Computed values

1. Tm6ReO12 (R-3): r2SCAN shifted to the HSE06 gap refractive index at 589 nm (across c) 2.07, refractive index at 589 nm (along c) 2.06
2. SrKPS4 (Pnma, no. 62): r2SCAN+rVV10 shifted to the HSE06 gap refractive index at 589 nm (along a) 2.09, refractive index at 589 nm (along b) 2.10, refractive index at 589 nm (along c) 2.11
3. C15H13BrO5S (P-1): r2SCAN+rVV10 shifted to the HSE06 gap refractive index at 589 nm (at 24° from a) 1.62, refractive index at 589 nm (at 20° from b) 1.93, refractive index at 589 nm (at 36° from c) 1.97
4. cadmium diarsenide (P41212, no. 92): r2SCAN+rVV10 shifted to the HSE06 gap refractive index at 589 nm (across c) 4.22, refractive index at 589 nm (along c) 3.98
5. SmNa3Br6 (R-3, no. 148): r2SCAN+rVV10 shifted to the HSE06 gap refractive index at 589 nm (across c) 1.77, refractive index at 589 nm (along c) 1.80
6. ThBa2S4 (Pbam, no. 55): r2SCAN+rVV10 shifted to the HSE06 gap refractive index at 589 nm (along a) 2.32, refractive index at 589 nm (along b) 2.31, refractive index at 589 nm (along c) 2.36
7. UPbLi2Br8 (P-1, no. 2): r2SCAN+U shifted to the HSE06 gap refractive index at 589 nm (at 36° from b) 1.86, refractive index at 589 nm (at 19° from c) 1.95, refractive index at 589 nm (at 42° from a) 1.96
8. Lu2SiAt2 (R-3m, no. 166): r2SCAN+rVV10 shifted to the HSE06 gap refractive index at 589 nm (across c) 2.98, refractive index at 589 nm (along c) 3.37
9. CrMn2O4 (P-1, no. 2): r2SCAN+U shifted to the HSE06 gap refractive index at 589 nm (at 42° from a) 2.23, refractive index at 589 nm (at 43° from b) 2.27, refractive index at 589 nm (at 35° from c) 2.37
10. NiZnMg14O16 (Pmmm, no. 47): r2SCAN+U shifted to the HSE06 gap refractive index at 589 nm (along a) 1.75, refractive index at 589 nm (along b) 1.74, refractive index at 589 nm (along c) 1.75
11. TlKS3 (Cmc21, no. 36): r2SCAN+rVV10 shifted to the HSE06 gap refractive index at 589 nm (along a) 3.05, refractive index at 589 nm (along b) 2.52, refractive index at 589 nm (along c) 2.68
12. C6H18I6N2Pb (P21/c, no. 14): r2SCAN+rVV10 shifted to the HSE06 gap refractive index at 589 nm (at 33° from c) 2.05, refractive index at 589 nm (along b) 2.10, refractive index at 589 nm (at 41° from a) 2.19
13. TlP2 (P21/c): r2SCAN shifted to the HSE06 gap with spin–orbit coupling refractive index at 589 nm (at 16° from c) 4.23, refractive index at 589 nm (along b) 4.46, refractive index at 589 nm (at 36° from a) 4.81
14. FeTe6O13 (P-1, no. 2): r2SCAN+U shifted to the HSE06 gap refractive index at 589 nm (at 42° from a) 2.25, refractive index at 589 nm (at 52° from b) 2.36, refractive index at 589 nm (at 48° from a) 2.37
15. nickel dihydroxide (Cm, no. 8): r2SCAN+U shifted to the HSE06 gap refractive index at 589 nm (at 5° from a) 1.79, refractive index at 589 nm (nearly perpendicular to the ab plane) 1.80, refractive index at 589 nm (along b) 1.81 [expt.: Ni(OH)2 (P-3m1): refractive index 1.76 (at 589 nm, in the basal plane)]
16. Ag2SiF7 (C2/c, no. 15): r2SCAN+rVV10 shifted to the HSE06 gap refractive index at 589 nm (nearly perpendicular to the ab plane) 0.98, refractive index at 589 nm (along b) 1.40, refractive index at 589 nm (at 8° from a) 2.07